Simulation summary

At the HISS level, trigonal IrBaSbO<sub>6</sub> (No. 149) shows a calculated bandgap of 2.4 eV.
According to r²SCAN+D3(BJ)-ATM+SOC, monoclinic Ta<sub>2</sub>Zr<sub>3</sub>C<sub>5</sub> (No. 12) has a mean density of states in a window of roughly ±0.4 eV centred on E<sub>F</sub> of 0.245 states/eV per atom.
At the optB88-vdW level, trigonal SnHfS<sub>2</sub>Te<sub>2</sub> (No. 156) shows a mean density of states in a window of roughly ±0.4 eV centred on E<sub>F</sub> of 0.296 states/eV per atom.
According to HISS, the (11-20) surface of rhombohedral TiSrF<sub>6</sub> (No. 166) (film 14.3 angstroms in thickness) (remark: doubtful: it includes the strain energy of another functional's geometry) has a specific surface energy of 0.1 J m⁻².